Relaxed structures from a DFT study of the step O-H* + MoO2Cl2 → O-MoO2Cl* + HCl on Si0.5Ge0.5(100), with OH on each dimer's Si and H on its Ge, on alternate sides of the row

They can include metastable forms, forms that only their symmetry keeps from distorting, and reference structures, such as a clean host or a free molecule. Many lattices were held, and may come from another functional. Learned potentials proposed many of the starting structures, and made any amorphous part.

A slab (1 Cl, 28 Ge, 23 H, 1 Mo, 6 O and 28 Si atoms), relaxed in r2SCAN+rVV10 with the first 32 atoms held:
87
Lattice="11.0667 0 0 0 11.0667 0 0 0 24" pbc="T T F"
H 3.598 0.842 4.765
H 9.121 0.841 4.755
H 4.704 1.916 4.771
H 10.257 1.954 4.786
H 0.807 3.582 4.787
H 6.372 3.599 4.766
H 1.93 4.685 4.779
H 7.483 4.721 4.796
H 9.133 6.326 4.794
H 3.584 6.371 4.75
H 4.724 7.489 4.786
H 10.237 7.505 4.794
H 0.831 9.102 4.799
H 6.342 9.119 4.792
H 1.928 10.234 4.766
H 7.467 10.225 4.768
Ge 2.767 0 5.709
Ge 8.3 0 5.709
Si 0 2.767 5.709
Ge 5.533 2.767 5.709
Ge 2.767 5.533 5.709
Si 8.3 5.533 5.709
Si 0 8.3 5.709
Si 5.533 8.3 5.709
Si 1.383 1.383 7.093
Ge 6.917 1.383 7.093
Si 4.15 4.15 7.093
Ge 9.683 4.15 7.093
Si 1.383 6.917 7.093
Si 6.917 6.917 7.093
Ge 4.15 9.683 7.093
Ge 9.683 9.683 7.093
Si 2.721 2.81 8.426
Si 8.253 8.304 8.443
Ge 0.003 0.043 8.513
Ge 8.338 2.738 8.542
Si 0.044 5.521 8.458
Ge 5.538 5.529 8.472
Ge 2.757 8.273 8.496
Si 5.548 11.047 8.469
Ge 4.115 1.385 9.741
Si 6.939 4.161 9.818
Ge 9.656 6.907 9.759
Si 1.402 9.701 9.814
Si 1.359 4.133 9.881
Ge 6.904 9.668 9.931
Si 9.726 1.396 9.983
Ge 4.168 6.911 9.973
Ge 5.543 2.77 11.123
Si 8.262 5.546 11.135
Ge 11.05 8.341 11.137
Si 2.772 11.048 11.118
Si 0.046 2.764 11.33
Ge 2.728 5.485 11.364
Si 5.536 8.295 11.4
Ge 8.352 11.062 11.392
Si 1.465 1.292 12.573
Ge 9.622 4.215 12.616
Si 6.965 6.834 12.632
Si 4.08 9.751 12.592
Ge 6.849 1.434 12.693
Ge 4.216 4.067 12.698
Ge 1.32 7.007 12.689
Si 9.785 9.633 12.698
Si 10.504 6.088 13.825
Si 5.028 0.407 13.854
Ge 3.301 2.136 13.88
Ge 7.751 3.339 13.944
Si 6.005 5.089 13.919
Ge 8.77 7.814 13.889
Ge 2.255 8.911 13.916
Si 0.49 10.652 13.877
H 2.936 2.416 15.345
H 8.397 8.134 15.344
O 0.059 0.085 15.389
H 8.182 2.978 15.387
O 5.561 5.531 15.446
O 10.905 5.635 15.405
H 2.673 8.529 15.354
O 5.386 10.906 15.369
H 0.324 0.977 15.659
H 4.643 5.356 15.695
H 5.874 0.421 15.958
O 2.547 4.909 16.011
O 0.614 2.969 16.12
Mo 0.936 4.603 16.449
Cl 0.629 5.031 18.64

A slab (1 Cl, 28 Ge, 23 H, 1 Mo, 6 O and 28 Si atoms), relaxed in rev-vdW-DF2 with the first 32 atoms held:
87
Lattice="11.0667 0 0 0 11.0667 0 0 0 24" pbc="T T F"
H 3.598 0.842 4.765
H 9.121 0.841 4.755
H 4.704 1.916 4.771
H 10.257 1.954 4.786
H 0.807 3.582 4.787
H 6.372 3.599 4.766
H 1.93 4.685 4.779
H 7.483 4.721 4.796
H 9.133 6.326 4.794
H 3.584 6.371 4.75
H 4.724 7.489 4.786
H 10.237 7.505 4.794
H 0.831 9.102 4.799
H 6.342 9.119 4.792
H 1.928 10.234 4.766
H 7.467 10.225 4.768
Ge 2.767 0 5.709
Ge 8.3 0 5.709
Si 0 2.767 5.709
Ge 5.533 2.767 5.709
Ge 2.767 5.533 5.709
Si 8.3 5.533 5.709
Si 0 8.3 5.709
Si 5.533 8.3 5.709
Si 1.383 1.383 7.093
Ge 6.917 1.383 7.093
Si 4.15 4.15 7.093
Ge 9.683 4.15 7.093
Si 1.383 6.917 7.093
Si 6.917 6.917 7.093
Ge 4.15 9.683 7.093
Ge 9.683 9.683 7.093
Si 2.718 2.812 8.438
Ge 0.01 0.045 8.545
Si 0.05 5.523 8.477
Ge 5.544 5.522 8.497
Ge 2.751 8.271 8.528
Si 8.25 8.297 8.461
Si 5.547 11.048 8.493
Ge 8.34 2.737 8.582
Ge 4.108 1.385 9.786
Ge 9.654 6.902 9.805
Si 1.355 4.127 9.905
Si 6.942 4.164 9.879
Si 1.404 9.702 9.874
Si 9.735 1.397 10.037
Ge 4.173 6.908 10.028
Ge 6.903 9.663 9.97
Ge 5.544 2.768 11.206
Si 8.258 5.548 11.21
Ge 11.049 8.34 11.219
Si 2.772 11.045 11.191
Si 0.059 2.764 11.382
Ge 2.718 5.469 11.425
Si 5.539 8.297 11.471
Ge 8.36 11.058 11.459
Si 1.464 1.295 12.649
Ge 9.63 4.209 12.699
Si 6.962 6.841 12.716
Si 4.085 9.749 12.671
Ge 6.858 1.426 12.805
Ge 4.205 4.065 12.807
Ge 1.333 7.005 12.797
Si 9.78 9.633 12.799
Si 10.497 6.092 13.932
Si 5.027 0.388 13.963
Ge 3.288 2.12 14.001
Si 5.995 5.116 14.031
Ge 8.753 7.822 14.007
Ge 2.263 8.931 14.041
Si 0.473 10.676 13.978
Ge 7.754 3.351 14.078
O 0.01 0.126 15.49
H 2.895 2.399 15.472
H 8.208 2.989 15.538
O 10.894 5.626 15.529
H 8.363 8.146 15.471
H 2.705 8.545 15.493
O 5.381 10.843 15.481
O 5.546 5.604 15.56
H 0.293 1.017 15.782
H 4.629 5.398 15.832
H 5.869 0.35 16.095
O 2.547 4.924 16.18
O 0.605 2.964 16.313
Mo 0.921 4.619 16.614
Cl 0.588 5.098 18.798

A slab (1 Cl, 28 Ge, 23 H, 1 Mo, 6 O and 28 Si atoms), relaxed in PBEsol with the first 32 atoms held:
87
Lattice="11.0667 0 0 0 11.0667 0 0 0 24" pbc="T T F"
H 3.598 0.842 4.765
H 9.121 0.841 4.755
H 4.704 1.916 4.771
H 10.257 1.954 4.786
H 0.807 3.582 4.787
H 6.372 3.599 4.766
H 1.93 4.685 4.779
H 7.483 4.721 4.796
H 9.133 6.326 4.794
H 3.584 6.371 4.75
H 4.724 7.489 4.786
H 10.237 7.505 4.794
H 0.831 9.102 4.799
H 6.342 9.119 4.792
H 1.928 10.234 4.766
H 7.467 10.225 4.768
Ge 2.767 0 5.709
Ge 8.3 0 5.709
Si 0 2.767 5.709
Ge 5.533 2.767 5.709
Ge 2.767 5.533 5.709
Si 8.3 5.533 5.709
Si 0 8.3 5.709
Si 5.533 8.3 5.709
Si 1.383 1.383 7.093
Ge 6.917 1.383 7.093
Si 4.15 4.15 7.093
Ge 9.683 4.15 7.093
Si 1.383 6.917 7.093
Si 6.917 6.917 7.093
Ge 4.15 9.683 7.093
Ge 9.683 9.683 7.093
Si 2.716 2.815 8.423
Si 8.249 8.304 8.445
Ge 0.006 0.043 8.522
Si 0.043 5.525 8.46
Ge 5.542 5.525 8.48
Ge 2.756 8.271 8.506
Si 5.55 11.046 8.473
Ge 8.342 2.734 8.554
Ge 4.109 1.386 9.741
Si 6.944 4.161 9.836
Ge 9.65 6.907 9.77
Si 1.403 9.699 9.83
Si 1.354 4.134 9.878
Ge 6.904 9.667 9.942
Si 9.727 1.39 10.001
Ge 4.175 6.911 9.99
Ge 5.541 2.765 11.137
Si 2.776 11.047 11.131
Si 8.259 5.549 11.16
Ge 11.045 8.343 11.161
Si 0.049 2.764 11.331
Ge 2.723 5.48 11.37
Si 5.543 8.297 11.423
Ge 8.353 11.054 11.418
Si 1.462 1.294 12.572
Ge 9.625 4.208 12.629
Si 4.084 9.754 12.608
Ge 6.844 1.432 12.722
Ge 4.208 4.064 12.711
Si 6.965 6.836 12.663
Ge 1.329 7.01 12.709
Si 9.785 9.627 12.739
Si 10.517 6.074 13.846
Si 5.012 0.414 13.883
Ge 3.283 2.136 13.893
Si 5.991 5.091 13.943
Ge 8.779 7.797 13.925
Ge 2.253 8.927 13.935
Si 0.492 10.669 13.9
Ge 7.742 3.35 13.965
O 0.079 0.124 15.417
H 2.883 2.441 15.354
H 8.18 2.989 15.421
O 10.95 5.589 15.423
H 8.403 8.113 15.387
H 2.681 8.547 15.384
O 5.36 10.907 15.409
O 5.529 5.525 15.476
H 0.355 1.03 15.678
H 4.604 5.31 15.722
H 5.831 0.446 16.006
O 2.582 4.878 16.124
O 0.646 2.933 16.215
Mo 0.951 4.582 16.516
Cl 0.585 5.05 18.681
